B at the (11-24)[1-100] symmetric tilt grain boundary of hcp Ru, 1 solute atom per 0.65 nm² | r²SCAN (remark: not checked against measurements; the host has moments that may be an artifact) | ΔE$_{seg}$,FS from interstitial bulk Ru, minimum-energy site on either fracture surface, negative if bound: -1.95 eV